First-principles data

formula	symmetry	theory	self-trapped hole (STH) binding energy [eV]	single-particle level of the hole polaron measured from the VBM [eV]
alpha-Mg2P2O7	P21/c	r²SCAN	0.96	2.43
KClF6	R-3m	r²SCAN	1.39	3.19
cubic Cs2NiF6	Fm-3m, No. 225	r²SCAN	0.71	1.60
K4MoO5	P-1	r²SCAN	1.02	2.51